Calculated properties

| compound | symmetry | system | theory | remark | result |
|---|---|---|---|---|---|
| NbF5* dissociation to NbF4* + F* on the (10-12) face of Si-terminated NbSi2 carrying 6.5 CH3 per nm² | - | 1.53 nm² cell | harmonic transition-state theory on r2SCAN+rVV10//rev-vdW-DF2 | the same calculation in rev-vdW-DF2 missed its lab check on clean surfaces' barriers; the surface itself rearranges; the layer rearranges into a higher form than its reference, and a lower one may exist; may include a further rebuilding of the surface; only an estimate, as no saddle converged; may be too fast, as any rise to the separated fragments isn't counted | base-10 logarithm of the reaction probability per incident gas molecule at 300 °C, if not blocked by the layer -9.6 |
| α-AlF3(01-12) at its fivefold site | - | reaction Al(dmae)* + 2 F* → Al vacancy + AlF2(dmae)(g) (dmae = 2-dimethylaminoethoxide) at a top Al atom (originally bonded to 5 F), 1.92 nm² cell | ωB97M-V//r2SCAN+rVV10 | not checked against measurements | etch product desorption energy 5.64 eV |
| reaction Hf(N(CH3)2)3(Cp)* + H* → Hf(N(CH3)2)2(Cp)* + HN(CH3)2* on Si-terminated HfSi(210) (axes b < c < a) | - | - | rev-vdW-DF2 | this method puts whole depositions too far uphill | energy of reaction with all species adsorbed separately -1.95 eV |
| a Si dangling bond (backed by two Si and one Ge) with added F near the interface of nitrided SiO2 on Si0.75Ge0.25(110) strained to Si | - | 1.0 Å into the Si0.75Ge0.25 from interface 2 | HISS | one site in one model; shallow levels aren't counted; a lower structure may be missing | charge state with the lowest formation energy at every Fermi level in the Si0.75Ge0.25 gap 0.00 e |
| pristine Al(111) | - | ordered monolayer of the alkyne C6H10 (R-C≡CH → RCC* + ½ H2, R = butyl), 4.84 molecules per nm², 1 per cell | BEEF-vdW on rev-vdW-DF2 geometries | not checked against measurements; a thicker slab binds a little more weakly | energy of reaction per attached molecule starting from the unfunctionalised substrate and the gas (negative if downhill) -0.59 eV |
| amorphous In-Ga-Zn oxide (In:Ga:Zn = 2:3:1) | - | O atom (neighbours Ga at 1.83 Å (which has 4 O), Ga at 1.86 Å (4 O), Ga at 1.92 Å (5 O)), defect-free, quenched sample 8 | r2SCAN | not checked against measurements; a learned potential made the glass | initial-state ΔBE(O 1s) vs. the O mean in the defect-free film 0.23 eV |
| monoclinic ZrO2 | - | substitutional palladium impurity at the zirconium site, charge +1, spin 1/2, about C1 symmetry, nucleus: Pd with 6 O at 1.94 to 2.11 Å, part of the defect, 2.0 Å from the atom with the most spin | r2SCAN on HSE06 geometries | a lower, rearranged state exists | local spin population from Voronoi analysis 0.103 electrons |
| β-Si3N4(0001) with 6.0 NH2 and 6.0 NH per nm² | - | band of the antisymmetric N-C stretch of CH3 bonded to N (one mode per cell) at the reacting site after the step N-H* + Mo(NtBu)2(NMe2)2 → N-Mo(NtBu)2(NMe2)* + HNMe2, 1.5 nm² cell | PBEsol | the product may have lower forms | mean bond distance of the stretching bonds 1.444 Å |
| β-Ga2O3 | C2/m | In on Ga's site next to Li on Ga's site, charge -2, on the Ga site with 6 O at 1.94 to 2.07 Å, atom: In with 6 O at 2.10 to 2.22 Å, part of the defect | HSE06 ΔSCF on r2SCAN geometries | such values missed their lab check, which had only other elements | In 3d XPS chemical shift vs. In on the Ga site (q = 0) -0.93 eV |
| a-Si:H supercell of composition H12Si108 (hydrogen atomic fraction 10%) | - | reaction Si-Si + H2S → Si-SH + H-Si of one molecule with one Si-Si bond, at one 2.41 Å bond picked as typical, with the attacked Si bonded to 4 Si, and the leaving Si to 4 Si at angles of 90°, 107° and 118° to the bond | PBE0-D3(BJ) on r2SCAN+rVV10 geometries | barely checked against measurements; a learned potential made the glass; some cells of the glass have a lower form; probably about 0.2 eV too low, to judge by coupled cluster on molecules | ETS (vs. free gas + empty glass) 1.32 eV |
| wurtzite (B4) ZnO with a bare (10-10) surface | - | surface O atom (bonded to 2 Zn, and to Si of the adsorbate; level with the adsorbate-free surface's top heavy atom) beside reacted Si2H6 (split into H4Si2 (on O and Zn) and 2 × H (on Zn)), coverage 0.75 per nm² | PBEsol ΔSCF on r2SCAN+rVV10 geometries | its lab check passed, but had no case like this; other products may be lower | O 1s BE (vs. E_vac of the adsorbate-free surface, one-point calibration to experiment) 536.68 eV; oxygen 1s core-electron binding energy shift (ΔCEBE) from the same level in the substrate 1.07 eV |
| amorphous In-Ga-Zn oxide (In:Ga:Zn = 1:4:1) | - | Ga atom (bonded to 5 O; 3.65 Å from the defect) at an O vacancy (charge 0; the missing O was bonded to 3 Ga; nearest metals Ga at 1.5 Å, Ga at 1.7 Å, Ga at 2.5 Å, Ga at 3.3 Å and Ga at 3.5 Å) | r2SCAN | such values missed their lab check; a learned potential made the glass | NQCC C_Q for Ga-71 -15.6 MHz; EFG tensor asymmetry 0.44 |